Computed values

We ran DFT-LDA on MgCdS2 (I-42d) and found that its theoretical width of the largest electronic gap close to E_F is 1.894 eV and its theoretical ε(lowest unoccupied) − ε(highest occupied) is 1.894 eV. We ran DFT (PBE) on a neutral C vacancy (next to 2 Ta and 4 Zr) in ZrTaC2 (P4/mmm) (under -1.6% of biaxial strain in the (001) plane, 32-atom cell) and found that its mean outward displacement of first-shell atoms from the defect site is 0.069 angstrom and its maximum atomic displacement in the host lattice is 0.157 angstrom.